Calculated properties

molybdenum (Mo) (Im-3m), exchange of a solute W atom with a neighboring Mo vacancy, 2.73 Å jump with fractional vector 0.5, 0.5, 0.5 | LAK + a wind-force scattering model (remark: the same calculation in r2SCAN missed its lab check; the scattering model may not suit this case; its sign is often wrong in transition metals) | electron-wind coefficient K, the wind's effective charge times the resistivity (negative if pushed along the electron flow) (current along the jump) 84 μΩ cm
a-InGaZnO (In:Ga:Zn = 3:2:1), Zn atom (bonded to 4 O at 1.90 to 2.07 Å), defect-free, quenched sample 1 | r2SCAN with semicore states (remark: such values missed their lab check; a learned potential made the glass) | quadrupole coupling C_Q of ⁶⁷Zn 19.9 MHz
6-layer stack of BN in Ab Bc Ca Ab Bc Ca stacking, sites lettered from the bottom, anions in capitals | r2SCAN+rVV10 (remark: not checked against measurements) | interlayer binding energy (per interface) 21.69 meV/Å²
gas-phase reaction Mo(CH2CHCH2)4 → MoH(CH2CHCH2)3 + CH2CCH2 | PBE0-D3(BJ) (remark: not checked against measurements) | reaction enthalpy at 298 K 199.4 kJ/mol | reaction entropy at 298 K and 1 bar 217 J/(mol K)
surface-hydroxylated α-Al2O3(0001) with bridge-bonded OH at an areal density of 15.3 nm⁻², gain peak (mostly the O-H stretch of weakly hydrogen-bonded OH bonded to two Al and Hf) in the infrared difference spectrum (after less before, reacting groups only, field normal to the surface, 20 cm-1 line width) of the step O-H* + O-HfCl3* → (O)2HfCl2* + HCl (earlier: HfCl4 binds at O-H and loses Cl as HCl), 1.4 nm² cell | r2SCAN+rVV10 (remark: such values missed their lab check in r2SCAN+rVV10; the product may have lower forms) | harmonic wavenumber 3656 cm-1
single Ru adatom on Cu(111) with 0.25 ML Ge substituted into the top layer | PBEsol (remark: not checked against measurements; functionals disagree on its spin; the added element's arrangement is assumed) | hopping diffusion barrier in the easiest direction 0.366 eV | barrier for exchange with a surface atom 0.344 eV
a-SiO2 (4.1 OH/nm²), Mo atom (in a molecule with no bond to the surface; bonded to 6 C) of intact adsorbed Mo(CO)6, coverage 0.69 per nm² | r2SCAN ΔSCF on r2SCAN+rVV10 geometries (remark: not checked against measurements; one small patch, and a learned potential made the glass; the surface is metastable, as it has a lower form; less sure for a transition metal in a compound) | core-level Mo 3d5/2 binding-energy shift (relative to Mo bonded to 6 C in gaseous hexacarbonylmolybdenum) -0.51 eV | initial-state part of the Mo 3d5/2 shift (relative to Mo bonded to 6 C in gaseous hexacarbonylmolybdenum) 0.12 eV | final-state (screening) part of the Mo 3d5/2 shift (relative to Mo bonded to 6 C in gaseous hexacarbonylmolybdenum) -0.63 eV
InAs (F-43m) with Si replacing 3.12% of the In atoms (5.6×10²⁰ cm⁻³), periodic array of neutral dopants, at the undoped r2SCAN+rVV10 lattice, no spin-orbit coupling | TASK on r2SCAN geometries (remark: the same calculation in HSE06 missed its lab check) | rise of the absorption edge (undoped host with as many electrons in rigid bands) 1.381 eV | optical effective mass (undoped host with as many electrons in rigid bands) 0.263 m_e | unscreened plasma energy (undoped host with as many electrons in rigid bands) 1.71 eV
aqueous [WO(C6H6O7)(OH)2], distorted octahedral, singlet, ligand bound by 1 alcohol O and 2 carboxyl O, protonated at carboxyl O ×2; ligand, in any protonation state: citrate | B3LYP-D4/C-PCM with no outer waters | highest harmonic wavenumber 3768 cm-1
NiCp(NO) adsorbed on Ni-terminated δ-Ni2Si(100) (axes b < a < c) | detailed balance with unit sticking on r2SCAN+rVV10//rev-vdW-DF2 (remark: the same calculation in rev-vdW-DF2 missed its lab check on binding energies) | log10 of the desorption rate constant in s⁻¹ (200 °C) -16.9 | log10 of the desorption rate constant in s⁻¹ (300 °C) -10.9 | log10 of the desorption rate constant in s⁻¹ (400 °C) -6.7
gas-phase dissociative ionization e⁻ + Ga(acac)3 → Ga(acac)2 + acac⁺ (rearranged) + 2 e⁻, acac: acetylacetonato | ωB97M-V//ωB97X-D3(BJ) (remark: not checked against measurements) | thermochemical threshold energy at 0 K 12.54 eV
hydroxylated monoclinic HfO2(-111), with 2.3 terminal OH and 2.3 bridging OH per nm², surface O atom (bonded to Hf, and to Hf of the adsorbate; accepting an H bond from O; level with the adsorbate-free surface's top heavy atom) beside the adsorbed product of the step O-Hf(NEt2)3* + H2O → O-Hf(NEt2)2(OH)* + HNEt2 (earlier: Hf(NEt2)4 binds at O-H and loses NEt2 as HNEt2), coverage 0.76 per nm² | r2SCAN on r2SCAN+rVV10 geometries (remark: the product may have lower forms) | Bader charge of O (ground state) -1.24 e | Bader charge of O (with the core hole, counting its charge) -0.75 e
gaseous AsOBr, name: bromooxoarsenic | r2SCAN-D4//ωB97X-D3(BJ) (remark: not checked against measurements) | vertical ionization energy 10.50 eV | adiabatic ionization energy 10.32 eV | vertical electron affinity 1.56 eV | adiabatic electron affinity 1.88 eV | anion vertical detachment energy 2.03 eV
a-InGaZnO (In:Ga:Zn = 1:3:2), Ga atom (bonded to 5 O at 1.83 to 2.08 Å), defect-free, quenched sample 3 | LAK on r2SCAN geometries (remark: such values missed their lab check; a learned potential made the glass) | quadrupole coupling C_Q of ⁷¹Ga -24.8 MHz
single Cs atom on freestanding pristine monolayer PtSe2 in the 1T phase | RPBE on r2SCAN+rVV10 geometries (remark: the same calculation in r2SCAN+rVV10 missed its lab check) | binding energy (at its deepest site, against the free atom, positive if bound) 1.55 eV
antiparallel bilayer of PtSe2 on GaSe midway between AbbA BaC and AbbA CbA stacking, sites lettered from the bottom, anions in capitals, strained to a common lattice | HSE06-D3(BJ) on r2SCAN+rVV10 geometries (remark: not checked against measurements) | electrostatic potential step (vacuum above minus below) -105.9 mV